Computed values

We ran HSE on HMgOF in Pmn2_1 and found that its E_f is -2.53 eV/atom.
When Ag7Al2 in P-3m1 is calculated with MS0, the N(E) within ~0.2 eV of E_F is 0.274 states/eV per atom.
When Ta5Nb5Mn2 in Pmm2 (Pmm2 order with 41% unlike pairs) is calculated with OFR2 (remark: doubtful: it includes the strain energy of another functional's geometry), the E_f is -0.01 eV/atom.
When ordered Sn0.25Si0.75AsS in P1 is calculated with HSE06+D3(BJ), the theoretical E_g is 1.60 eV.
When YPd in Cmcm is calculated with sX-LDA, the N(E) within ~0.2 eV of E_F is 0.634 states/eV per atom and the average Fermi velocity is 5.205 10⁵ m/s.
We ran HSE on Sr2ZrIrO6 in C2/m and found that its volume is 12.9 A^3/atom.
When TiVHf2S8 in P-3m1 is calculated with DFT-LDA (remark: doubtful: it includes the strain energy of another functional's geometry), the E_f is -1.40 eV/atom.
We ran SCAN+rVV10 on Hg2Zn5Se7 in I-4m2 and found that its theoretical E_g is 0.54 eV.
When La3O4At in P4/mmm is calculated with PET-MAD-S 1.6 (machine-learned potential), the min. optical phonon freq. at Γ (imag. as negative) is 40.32 cm⁻¹.
When C18H14O2Se2 in P-1 is calculated with r2SCAN+D3(BJ), the theoretical E_g^dir is 1.104 eV.
We ran r²SCAN on Zr3Pd2NiAl3 in P-62m and found that its N(E) within ~0.2 eV of E_F is 0.397 states/eV per atom.
We ran HSE on ZnSnBi2 in P4/mmm (remark: doubtful) and found that its N(E) within ~0.2 eV of E_F is 0.455 states/eV per atom and its average Fermi velocity is 10.81 10⁵ m/s.
We ran DFT-LDA on CsHI2 in I4/mcm and found that its theoretical E_g is 3.58 eV.
When ordered Mg0.5Hg0.5Te in Pmn2_1 is calculated with PET-OMAD-S (machine-learned potential) (remark: without LO-TO splitting), the top zone-centre optical mode is 256 cm⁻¹.
When CaAt2 in P-3m1 (under biaxial strain of +3% in the (0001) plane) is calculated with DFT-LDA, the electron band mass is 0.21 m₀.
We ran vdW-DF2 on PtPdZnGa in P4mm and found that its N(E) within ~0.2 eV of E_F is 0.399 states/eV per atom and its average Fermi velocity is 6.238 10⁵ m/s.
When GaBi in I4/m (at 3 GPa) is calculated with GGA-PBEsol, the volume is 24.1 A^3/atom.
When hexagonal delafossite YCuO2 is calculated with DFT-LDA, the electron band mass is 0.69 m₀.
When Mn3Pt4Ni in Cmmm (ε_[100] = +2.4%, uniaxial) is calculated with GGA-PBEsol, the a-axis length is 7.538 Å, the lattice parameter b is 7.638 Å, the lattice parameter c is 3.810 Å, the D_calc is 15.20 g cm⁻³, the avg. NN distance r_NN is 2.674 Å and the shortest Mn–neighbor distance in the first coordination shell is 2.668 Å.
When Lu2Nb2SiO9 in C2/m is calculated with r²SCAN (remark: doubtful: the gap is so narrow that the bands may be inverted), the hole effective mass m_h* harmonically averaged over directions is 1.888 m₀.
We ran r²SCAN on Ba2Tl2O5 in Ima2 and found that its D_calc is 7.711 g cm⁻³, its avg. NN distance r_NN is 2.271 Å, its a-axis length is 17.20 Å, its lattice parameter b is 6.293 Å, its lattice parameter c is 6.078 Å and its average distance from the Tl site to the atoms in its nearest-neighbour shell is 2.230 Å.
When V2OH2F2 in C2/c (shear strain of +2.4% between the [010] and [001] directions) is calculated with optB88-vdW, the net spin moment is 0.57 μB/atom.
When Ti4W5 in I4/mmm is calculated with optPBE-vdW, the volume is 16.4 A^3/atom.
When C4H16Cl6N2Pt in Immm (ε_[100] = -2.4%, uniaxial) is calculated with rVV10, the volume is 13.1 A^3/atom.
We ran MACE-MPA-0 (machine-learned potential) on BaAuAg in C2/m (-2.25% uniaxial strain along [100]) and found that its elastic strain energy is 1.988 meV atom⁻¹ and its uniaxial stress (tension positive) is -0.949 GPa.
When C24H16 in P2_1 is calculated with rVV10, the electron band mass is 3.57 m₀.
We ran vdW-DF3-opt2 on BiTiO3 in R-3c and found that its volume is 12.1 A^3/atom.
When RaCrS2 in P4/nmm is calculated with GGA-PBEsol, the N(E) within ~0.2 eV of E_F is 0.141 states/eV per atom, the spin polarisation of the electronic states near the Fermi level is 72.22 %, the arithmetic mean of the Voigt and Reuss shear moduli is 29.78 GPa, the modulus of elasticity (Hill average) is 76.06 GPa, the elastic modulus C11 is 113.1 GPa and the elastic modulus C12 is 54.24 GPa.
When Mo4ZrN4 in I4/m is calculated with SOGGA11, the theoretical E_g is 0.00 eV.
When Ti4CrN4 in I4/m is calculated with HSE, the N(E) within ~0.2 eV of E_F is 0.352 states/eV per atom, the spin polarisation of the electronic states near the Fermi level is -9.18 % and the maximum atom-resolved spin moment is 2.700 μB.
When KBi2NbSe6 in C2/m is calculated with r2SCANh (remark: doubtful), the theoretical E_g^dir is 0.755 eV.
We ran rSCAN on VCuAl in P4/nmm (under biaxial strain of -1.5% in the (100) plane) and found that its N(E) within ~0.2 eV of E_F is 0.511 states/eV per atom.